When a free-standing (001) film of 6 cation layers cut from monoclinic (P21/c) HfO2 (2×1 cell, bare, doped with 1 Ti for Hf per 53 Å² cell, dopants in the outermost cation layer) is calculated with r2SCAN+rVV10 (remark: not checked against measurements; includes a lasting rearrangement of the host; the k-mesh can miss a band edge), the electron affinity (face near the dopants) is 4.33 eV and the calculated band gap (counting any surface states) is 3.08 eV. When a Pbcn SnO2 (110) slab model (α-PbO2 prototype, 4 cation layers, no substrate) (indexed on a 4.7 × 5.7 × 5.2 Å cell, with 2 HF taken up on each face per 39 Å² cell) is calculated with one-shot HSE06 on r2SCAN+rVV10 orbitals and geometries (remark: not checked against measurements; sensitive to the arrangement of H; the k-mesh can miss a band edge), the electron affinity (from the bulk band edge, mean of both faces) is 6.61 eV. When a t-HfO2 (101) slab in vacuum (P42/nmc, 5 cation layers) (indexed on a 3.6 × 3.6 × 5.2 Å cell, with 4 × (O replaced by 2 F) on each face per 45 Å² cell) is calculated with r2SCAN+rVV10 (remark: not checked against measurements; it may have no barrier to the lower form; only metastable; the k-mesh can miss a band edge), the electron affinity (from the bulk band edge, mean of both faces) is 3.10 eV. We ran r2SCAN+rVV10 on a free-standing (201) film of 8 cation layers cut from antipolar orthorhombic (Pbca) ZrO2 (indexed on a 10.1 × 5.3 × 5.1 Å cell, with 6 H2O taken up on each face per 75 Å² cell) (remark: not checked against measurements; some molecules are loosely bound and turn easily; sensitive to the arrangement of H; the k-mesh can miss a band edge) and found that its electron affinity (from the bulk band edge, mean of both faces) is 2.76 eV. When a Pbcn TiO2 (001) slab model (α-PbO2 prototype, 6 cation layers, no substrate) (indexed on a 4.5 × 5.5 × 4.9 Å cell, 2×1 cell, with 3 H2O taken up on each face per 50 Å² cell) is calculated with r2SCAN+rVV10 (remark: not checked against measurements; sensitive to the arrangement of H; the k-mesh can miss a band edge), the electron affinity (from the bulk band edge, mean of both faces) is 3.54 eV. When a free-standing (111) slab of polar orthorhombic (Pca21) Hf0.5Zr0.5O2 with 10 cation layers (polar axis c, Hf and Zr in alternate planes, with 1 × (F⁻ added on the positive face and O replaced by F on the negative face) per 45 Å² cell) is calculated with one-shot HSE06 on r2SCAN+rVV10 orbitals and geometries (remark: not checked against measurements; the k-mesh can miss a band edge), the electron affinity (from the bulk band edge, polarization's positive face) is 2.78 eV and the electron affinity (from the bulk band edge, polarization's negative face) is 1.95 eV. When a free-standing (001) film of 6 cation layers cut from polar orthorhombic (Pca21) HfO2 (polar axis c, 1×2 cell, with 2 × (OH⁻ added on the positive face and H⁺ added on the negative face), doped with 1 Ta for Hf and 1 N for O per 52 Å² cell, dopants in the outermost cation layer at the polarization's negative face) is calculated with r2SCAN+rVV10 (remark: not checked against measurements; sensitive to the arrangement of H; the k-mesh can miss a band edge), the electron affinity (polarization's positive face) is 2.65 eV. We ran r2SCAN+rVV10 on a free-standing (10-10) La2O3 slab (hexagonal, P-3m1) comprising 4 cation layers (indexed on a 3.9 × 3.9 × 6.1 Å cell, 2×1 cell, with 5 H2O taken up on each face per 48 Å² cell) (remark: not checked against measurements; sensitive to the arrangement of H; the k-mesh can miss a band edge) and found that its electron affinity (from the bulk band edge, mean of both faces) is 1.28 eV. When free-standing Al2O3(010) (θ parent phase, C2/m, thickness of 10 cation layers) (indexed on a 11.8 × 2.9 × 5.6 Å cell, with 6 H2O taken up on each face per 64 Å² cell) is calculated with r2SCAN+rVV10 (remark: not checked against measurements; sensitive to the arrangement of H; the k-mesh can miss a band edge), the electron affinity (from the bulk band edge, mean of both faces) is 0.22 eV. We ran one-shot HSE06 on r2SCAN+rVV10 orbitals and geometries on a Pbcn GeO2 (110) slab model (α-PbO2 prototype, 4 cation layers, no substrate) (indexed on a 4.3 × 5.3 × 4.8 Å cell, with 3 H2O taken up on each face per 33 Å² cell) (remark: not checked against measurements; some molecules are loosely bound and turn easily; sensitive to the arrangement of H; the k-mesh can miss a band edge) and found that its electron affinity (from the bulk band edge, mean of both faces) is 4.76 eV.